Computed values

[DFT-r2SCAN] GaAlAs₂ (space group P-4m2) in which Se replaces 3.12% of the As atoms (6.8×10²⁰ cm⁻³), periodically doped ordered alloy, neutral impurities, r2SCAN cell parameters from before doping (remark: not checked against measurements; rough, as the carriers share unlike valleys): mean linear lattice strain if the cell were freed = 0.132 %, lattice strain along c if the cell were freed = 0.159 %, lattice strain perpendicular to c if the cell were freed = 0.119 %, linear lattice strain per dopant density = 1.93 Å³, theoretical change in the band gap from the dopants' lattice strain alone = -0.013 eV